DD-PBE0 gives self-trapped holes (a peroxide at charge +2) in amorphous In-Ga-Zn oxide (In:Ga:Zn = 5:1:3) (remark: a learned potential made the glass; not checked against measurements, and a related check on crystals missed) a standard deviation over sites at the top of the valence band of the transition level above valence band (+2/0) of 0.14 eV.